Simulation summary

crystal	symmetry	method	result
BaSr3In2Ga2O10	P1	PBEsol	energy of formation -2.34 eV/atom
Y2CoZn	Fm-3m	LDA	density of states within about 0.4 eV of the Fermi level 0.772 states/eV per atom
Mg3Ag4Al	I4/mmm	r²SCAN	density of states within about 0.4 eV of the Fermi level 0.222 states/eV per atom
Nb2Ge	I4/mcm	PBEsol	density of states within about 0.4 eV of the Fermi level 0.715 states/eV per atom